Simulation summary

Within a mean-field microkinetic model on optB88-vdW//rev-vdW-DF2 (worse than guessing on published processes), plasma-free ALD of Mo metal on Mo(110) by successive pulses of Mo(C₆H₆)₂, O₂ and H₂ (doses: 10 Pa for 2 s then 100 Pa for 10 s then 100 Pa for 10 s, with 5 s purges) (remark: this model missed its lab check; the model has no sink for the precursor's carbon, so any that stays limits growth; saturation is unsure, as dense layers rebuild the surface; no growth of Mo, with solid MoO2 favoured; that may be false, as this functional puts deposition too far uphill; the lack of growth may be false, as a ligand can't leave in the model) is found to have a net growth per cycle of molybdenum at a deposition temperature of 100 °C of 0.00 atoms/nm², a net growth per cycle of molybdenum at a deposition temperature of 200 °C of 0.00 atoms/nm² and a net growth per cycle of molybdenum at a deposition temperature of 300 °C of 0.00 atoms/nm². Within a mean-field microkinetic model on RPBE//rev-vdW-DF2 (worse than guessing on published processes), thermal atomic layer deposition of MoSi₂ from MoBr₄ followed by Si₃H₈ on the Si-terminated (112) surface of tetragonal MoSi₂ (doses: 10 Pa for 2 s then 100 Pa for 10 s, with 5 s purges) (remark: this model missed its lab check; growth from the precursor alone may be false; some by-products' volatility is assumed; saturation is unsure, as dense layers rebuild the surface; no growth of MoSi2; that may be false, as this functional puts deposition too far uphill; not yet steady) is found to have a net growth per cycle of molybdenum at a deposition temperature of 100 °C of 0.00 atoms/nm², a net growth per cycle of silicon at a deposition temperature of 100 °C of -0.0054 atoms/nm², a net growth per cycle of molybdenum at a deposition temperature of 200 °C of 0.00 atoms/nm² and a net growth per cycle of silicon at a deposition temperature of 200 °C of 0.00 atoms/nm².